Computed values

Calculations on a near-interfacial O vacancy in the Al2O3/InAs(001) heterostructure (In-terminated substrate) (1.1 Å into the amorphous Al2O3 from interface 2, the lower cation-terminated (001) face of InAs against Al2O3, at a site bonded to 2 Al + 1 In) with HISS (remark: one site in one model; shallow levels aren't counted; a lower structure may be missing) yield a stable charge across the gap of InAs of 2 e.